DFT results

When the $\mathrm{V_{B}}$-$\mathrm{V_{N}}$ associate in h-BN (at the measured lattice, charge -1, spin 1/2, about C2v symmetry, nucleus: B with 3 N at 1.43 to 1.45 Å, 3.78 Å from the atom with the most spin, mean of 2 alike) is calculated with DD-PBE0 on HSE06 geometries, the ¹¹B Fermi contact term A$_{iso}$ is 1.80 MHz, the axial part b of the boron-11 hyperfine tensor (where A∥ = a + 2b) is 0.51 MHz, the ¹¹B nuclear quadrupole coupling eQV_zz/h is 3.71 MHz and the spin-up minus spin-down electron count in the atom's Voronoi cell is 0.001 electrons.